DFT results

Calculations on Mg₃CuO₄ (Pm3̄m) with RPA@r2SCAN yield an E_mix (ref. MgO and CuO, both Fm3̄m) of 2.315 meV/atom.